Simulation summary

* Ba2Pd5As3 (100) [No. 72], slab: large: r2SCAN energy of oxygen adsorption with the regularized-restored SCAN (r²SCAN) functional -0.45 eV, CO adsorption energy (r2SCAN) -1.71 eV, r2SCAN adsorption energy of O relative to that of CO 1.259 eV
* MnCoB3 [Cmcm], (131) surface: r2SCAN energy of oxygen adsorption with the regularized-restored SCAN (r²SCAN) functional -0.877 eV